Computed values

When an unsupported 8-cation-layer ZrO₂ (011) slab cleaved from the monoclinic P21/c phase (NH₃ uptake: 1 per 38 Å² per face) is calculated with r²SCAN+rVV10 (remark: not checked against measurements), the surface stress σs parallel to the 5.13 Å side of the cell (+ tensile, − compressive) is -2.49 N/m, the tension-positive surface stress at right angles to the cell's 5.13 Å side is 1.64 N/m and the magnitude of the surface shear stress along the 5.13 Å cell edge is 0.02 N/m.